Computed values

formula, case, method, remark, result
"H-saturated Si(100)-2×1 (two H per dimer, one on each Si)", "band of the symmetric C-H stretch of CH3 bonded to C (6 modes per cell) at the reacting site after the step Si-H* + Mo(NtBu)2(NMe2)2 → Si-Mo(NtBu)2(NMe2)* + HNMe2, slab model with a cell area of 1.2 nm²", rev-vdW-DF2, the product may have lower forms, mean length of the stretching bonds 1.102 Å
β-Si3N4(0001) with 6.0 NH2 and 6.0 NH per nm², "band of the N-C stretch of CH2 bonded to C and N (mixed with the C-C stretch of CH3 bonded to C; rock of CH3 bonded to C; the lower in wavenumber of 2 such; one mode per cell) at the reacting site before the step N-Hf(NH2)(NEtMe)2* + NH3 → N-Hf(NH2)2(NEtMe)* + HNEtMe (earlier: Hf(NEtMe)4 binds at N-H and loses NEtMe as HNEtMe, then NH3 replaces the grafted group's NEtMe with NH2, releasing HNEtMe), 1.5 nm² cell", DFT (PBEsol), -, mean length of the stretching bonds 1.447 Å
α-cristobalite SiO2(101) with a single-silanol density of 4.9 nm⁻², "band of the Hf-O stretch of OH bonded to Hf and Zr (mixed with the skeletal bend at Zr bonded to three Cl and two O; one mode per cell) at the reacting site after the step Hf-O-H* + ZrCl4 → Hf-O-ZrCl3* + HCl (earlier: HfCl4 binds at O-H and loses Cl as HCl, then H2O replaces the grafted group's Cl with OH, releasing HCl (three times)), slab model with a cell area of 1.6 nm²", r²SCAN+rVV10, the product may have lower forms, mean length of the stretching bonds 2.067 Å; Cartesian force constant between the bond's two atoms (along the bond) 10.7 eV/Å²; share of the named motion in the band 30 %
a-InGaZnO4 surface at a coverage of 6.9 OH/nm², "band of the symmetric Si-Cl stretch of Cl bonded to Si (mixed with the Si-Si stretch of Si bonded to three Cl and Si; the highest in wavenumber of 3 such; one mode per cell) at the reacting site before the step O-Si(SiCl3)Cl2* + H2O → O-Si(SiCl3)Cl(OH)* + HCl (earlier: Si2Cl6 binds at O-H and loses Cl as HCl; SiCl3 = trichlorosilyl), slab model with a cell area of 1.2 nm²", r²SCAN+rVV10, "one small patch, and a learned potential made the glass", mean length of the stretching bonds 2.053 Å; Cartesian force constant between the bond's two atoms (along the bond) 14.1 eV/Å²; share of the named motion in the band 46 %
bare ruthenium (0001) substrate, "band of the C-H stretch of CH3 bonded to N (the higher in wavenumber of 2 such; 2 modes per cell) at the reacting site before the step SiMe3* → SiMe2* + Me* (earlier: SiMe3(NMe2) dissociates at its bond to NMe2), slab model with a cell area of 1.0 nm²", r²SCAN+rVV10, -, mean length of the stretching bonds 1.100 Å; Cartesian force constant between the bond's two atoms (along the bond) 27.8 eV/Å²